{"formula": "BaNiPb3", "sg": "I4mm", "xc": "DFT (PBEsol)", "elastic stiffness c33 [GPa]": 82.50, "elastic stiffness c44 [GPa]": 20.83, "isotropic Poisson ratio (VRH)": 0.306, "vL (polycrystal) [km s⁻¹]": 2.944, "transverse sound velocity vt of the polycrystalline aggregate [km s⁻¹]": 1.557, "elastic Debye temperature θD [K]": 172.2}
{"formula": "RuGe2", "sg": "I4/mcm", "xc": "r2SCAN meta-GGA", "elastic stiffness c33 [GPa]": 294.5, "elastic stiffness c44 [GPa]": 76.29, "isotropic Poisson ratio (VRH)": 0.296, "vL (polycrystal) [km s⁻¹]": 5.576, "transverse sound velocity vt of the polycrystalline aggregate [km s⁻¹]": 3.003, "elastic Debye temperature θD [K]": 400.2}
{"formula": "Mg5RhCu", "sg": "P4/mmm", "case": "on the lattice of Mg5RhAg", "xc": "DFT (PBEsol)", "elastic stiffness c33 [GPa]": 64.26, "elastic stiffness c44 [GPa]": 34.05, "isotropic Poisson ratio (VRH)": 0.287, "vL (polycrystal) [km s⁻¹]": 4.915, "transverse sound velocity vt of the polycrystalline aggregate [km s⁻¹]": 2.685, "elastic Debye temperature θD [K]": 331.6}
{"formula": "NaMgSbCl6", "sg": "P312", "xc": "BLYP", "elastic stiffness c33 [GPa]": 30.37, "elastic stiffness c44 [GPa]": 8.70, "isotropic Poisson ratio (VRH)": 0.329, "vL (polycrystal) [km s⁻¹]": 3.847, "transverse sound velocity vt of the polycrystalline aggregate [km s⁻¹]": 1.941, "elastic Debye temperature θD [K]": 214.9}
{"formula": "NbVO5", "sg": "P4/nmm", "xc": "DFT (PBEsol)", "elastic stiffness c33 [GPa]": 114.3, "elastic stiffness c44 [GPa]": 36.34, "isotropic Poisson ratio (VRH)": 0.289, "vL (polycrystal) [km s⁻¹]": 6.316, "transverse sound velocity vt of the polycrystalline aggregate [km s⁻¹]": 3.441, "elastic Debye temperature θD [K]": 482.7}
{"formula": "LaHAt2", "sg": "R3m", "case": "on the lattice of LaFAt2", "xc": "r2SCAN+D3(BJ)", "elastic stiffness c33 [GPa]": 17.06, "elastic stiffness c44 [GPa]": 4.74, "isotropic Poisson ratio (VRH)": 0.218}
{"formula": "RuRhCo2Al4", "sg": "I4/mmm", "xc": "HSE12s", "elastic stiffness c33 [GPa]": 415.5, "elastic stiffness c44 [GPa]": 147.8, "isotropic Poisson ratio (VRH)": 0.218, "vL (polycrystal) [km s⁻¹]": 7.467, "transverse sound velocity vt of the polycrystalline aggregate [km s⁻¹]": 4.486, "elastic Debye temperature θD [K]": 644.6}
{"formula": "Ca2PbCl6", "sg": "P-31m", "xc": "rev-vdW-DF2", "elastic stiffness c33 [GPa]": 18.24, "elastic stiffness c44 [GPa]": 5.58, "isotropic Poisson ratio (VRH)": 0.286}